compound & symmetry & method & result \\
\hline
LiGd$_2$Cu & Fm$\bar{3}$m, cubic & DFT (PBE) & volume per atom 23 Å³/atom \\
LiYCoH$_5$ & P4/nmm, tetragonal & hybrid DFT (HSE06) & computed VBM–CBM gap 1.1 eV \\
LaYCo$_{10}$ & P6/mmm, hexagonal & DFT (r2SCAN) & volume per atom 14 Å³/atom \\
SClF & P21 & r2SCAN+D4 & net magnetic moment μ 0.0 μ_B/atom \\
Bi$_3$Se$_4$ & R$\bar{3}$m, rhombohedral & r2SCAN+rVV10 & exfoliation energy 19.0 meV/Å²; monolayer ionization potential 4.65 eV; net sheet magnetisation of a free-standing layer 0 μB per nm²; computed band gap increase from bulk to freestanding monolayer 0.00 eV; vacuum potential step across an isolated monolayer 0.00 eV \\
Li$_2$BaCdAs$_2$ & Pmc2$_1$, orthorhombic & DFT (r2SCAN) & volume per atom 23 Å³/atom \\
PdPtBr4 & R3m & HSE06+D3 & computed VBM–CBM gap 2.3 eV \\
Na$_6$BiAs & P$\bar{6}$m2, hexagonal & hybrid DFT (HSE06) & E$_{form}$ -0.5 eV/atom \\